Calculated properties

(100)-oriented Cu4Ag3 surface (I4/mmm), 7.1 Å thick film by DFT-HSE06 => density of states N(E) averaged over approximately E_F ± 0.2 eV 0.240 states/eV per atom